## PtPdSi (No. 157), neutral Pd vacancy, 27 atoms per supercell, pure elements as reference
GGA-PBE results
formation enthalpy: 1.17 eV